Simulation summary

According to ωB97X-D3(BJ), the gas-phase protolysis Zr(CH3O)Cl3 + CH3OH → Zr(CH3O)2Cl2 + HCl has a Zr-Cl distance (reacting bond in the first reactant) of 2.34 Å, a Zr-Cl Mayer bond order (reacting bond in the first reactant) of 1.04, a Hirshfeld charge on the Zr in the first reactant of 0.69 e, a H-O distance (reacting bond in the second reactant) of 0.96 Å and a H-O Mayer bond order (reacting bond in the second reactant) of 0.98.